According to r²SCAN, Pb$_4$CdS$_5$ (space group Immm, #71) (with the lattice vectors of Pb$_4$CdSe$_5$) has a calculated smallest direct gap of 1.252 eV.
At the MVS level, C$_{14}$H$_{10}$ (space group P2$_1$, #4) (under an applied pressure of 3 GPa) shows a calculated smallest direct gap of 2.882 eV.
According to vdW-DF-C09, Rb$_4$K$_8$SbAsBi$_2$ (space group Imm2, #44) (under an applied pressure of 4 GPa) has a calculated smallest direct gap of 0.539 eV.
According to HSE06+D3, In$_2$GaSe$_2$S (space group P3m1, #156) (under an applied pressure of 1 GPa) (remark: doubtful: the cell may not be fully relaxed) has a calculated smallest direct gap of 1.435 eV.
At the HSE12 level, K$_4$CuBr$_5$ (space group R3m, #160) shows a calculated smallest direct gap of 3.530 eV.
According to DFT-LDA, ZnO (space group P3m1, #156) (uniaxial strain ε = -2.4% along [11$\bar{2}$0]) has a calculated smallest direct gap of 0.827 eV. When unstrained ZnO (hexagonal, P63mc) is measured, the band gap is 3.35 eV.
At the r2SCAN+SOC level, Cs$_2$AlH$_5$ (space group P4/mmm, #123) shows a calculated smallest direct gap of 3.106 eV.
According to HSE, PbGe$_2$Si$_5$ (space group Pmm2, #25) (uniaxial strain ε = +2.4% along [001]) has a calculated smallest direct gap of 0.789 eV.